Calculated properties

Within DFT-HSE06, Ni6V6O19Cl2 (space group P1) (middle dopant pair) (remark: doubtful) is found to have a calculated widest gap near the Fermi level of 2.376 eV, a calculated gap between filled and empty levels of 2.376 eV, a net spin moment of the cell of 12 μB and a largest spin moment on one atom of 1.744 μB.
Sb_Mn in lithium manganese tin selenide Li2MnSnSe4 (space group I-4) (substitution level 1/4) was studied in BEEF-vdW (remark: doubtful: the moment doesn't fit the electron count, so bands are partly filled on this k-mesh), where its calculated widest gap near the Fermi level equals 0.800 eV and its calculated gap between filled and empty levels equals 0.000 eV. As measured, undoped Li2MnSnSe4 (orthorhombic) has a band gap of 2.03 eV.
Within r2SCAN+D3(BJ)-ATM, a neutral S-on-Se antisite (site 1 of 7) in Zn8SSe7 (space group R3m) (48-atom cell) is found to have a calculated widest gap near the Fermi level of 1.914 eV and a calculated gap between filled and empty levels of 1.914 eV.
C substituting for N (next to 3 Al and 1 Sc) in ScGaAlN3 (space group P63mc) (1 in 18) was studied in r2SCAN+D3(BJ), where its calculated widest gap near the Fermi level equals 1.710 eV and its calculated gap between filled and empty levels equals 1.339 eV.